Simulation summary

HSE06 predicts that orthorhombic SrSbSe3 (P212121) has a computed E_g (direct) of 1.02 eV.

When MnMoO4 (C2/m) is measured, the density is 4.05 g/cm³. r²SCANh predicts that wolframite-type MnMoO4 has a computed E_g (direct) of 2.34 eV, a crystal density of 5.28 g cm⁻³ and a decomposition energy (negative if stable) of -89 meV per atom.

HSE06 predicts that monoclinic ordered Sc0.25Al0.75N (Pm) has a computed E_g (direct) of 5.09 eV.

HSE06 predicts that orthorhombic Cu2GeTeSe2 (Imm2) has a computed E_g (direct) of 0.62 eV and a computed band gap including spin-orbit coupling of 0.40 eV.

HSE06 gives Ba3ZnO4 (R-3c) a computed E_g (direct) of 3.50 eV.

HSE06 gives Cd5Te4S (R3m) a computed E_g (direct) of 1.11 eV and a computed band gap including spin-orbit coupling of 0.82 eV.

HSE06 gives hexagonal CaAgP (P-62m) a computed E_g (direct) of 0.16 eV and a computed band gap including spin-orbit coupling of 0.15 eV.

HSE06 predicts that monoclinic LiBa3Zn4ScSi4TeO20 (C2) has a computed E_g (direct) of 5.27 eV.

HSE06 predicts that tetragonal BaY2PdO5 (P4/mbm) has a computed E_g (direct) of 4.17 eV, a computed band gap including spin-orbit coupling of 4.02 eV, a crystal density of 6.73 g cm⁻³ and a decomposition energy (negative if stable) of 34 meV per atom.

HSE06 predicts that Sr3Ta6Si4O26 (P-62m) has a computed E_g (direct) of 4.75 eV.

HSE06 predicts that beta-B2O3 (Cmc21) has a computed E_g (direct) of 10.89 eV.

HSE06 gives CsCuPtSe5 (P21/m) a computed E_g (direct) of 2.06 eV.